Simulation summary

* Pb2TcO4 [P4_2/mbc]: r2SCAN meta-GGA magnetic moment 0.00 μB per atom
* NbNF2 [Pna2_1]: r2SCAN+rVV10 magnetic moment 0.00 μB per atom